Computed values

## Cd2FeTi2 (No. 139)
DFT-r2SCAN results
remark: the magnetic order is undecided
magnetic moment: 0.00 μB per atom

## Pt4Co2Cr (No. 12)
DFT-r2SCAN results
volume: 14.0 Å³ per atom

## SnNi4Y(131) surface (No. 65), non-spin-polarized
DFT-r2SCAN results
surface energy: 1.64 J/m²

## AcSCl (No. 216)
r2SCAN+rVV10 results
bulk modulus: 61 GPa

## Li47TcO23N (Pm)
DFT-r2SCAN results
formation energy: -1.74 eV per atom

## Ga2W (No. 180)
DFT-r2SCAN results
volume: 15.2 Å³ per atom

## AuBe5-type ZrNi5 (F-43m)
DFT-r2SCAN results
bulk modulus: 197 GPa

## chalcopyrite ZnSiP2 (I-42d)
derived from a search for surface states (r2SCAN) results
share of the crystal's semilocal gap that the face keeps: 64 %

## OsNbSb (No. 216)
DFT-r2SCAN results
magnetic moment: 0.00 μB per atom

## Ba3AgCdS3F3 (C222)
HSEsol results
calculated least direct gap: 3.05 eV
density: 5.44 g/cm³
energy above competing phases: 19 meV/atom

## Gd2Co7-type Co7La2
DFT-r2SCAN results
volume: 15.4 Å³ per atom

## Hf3Sr8Ge5O24 (No. 221)
DFT-r2SCAN results
shear modulus: 119 GPa
Young's modulus: 295 GPa

## AlFe2B2 (No. 55)
DFT-r2SCAN results
energy of the cheapest swap of two unlike atoms: 2.11 eV

## Cs2Li4O3 (I4/mmm), (001) surface
r2SCAN+rVV10 results
semilocal ionisation energy: 1.55 eV
semilocal electron affinity: -1.14 eV

## Ti2Zn3O7(401) surface (No. 36)
DFT-r2SCAN results
surface energy: 1.21 J/m²

## AgAlNH3F4 (No. 4)
r2SCAN+rVV10 results
formation energy: -1.99 eV per atom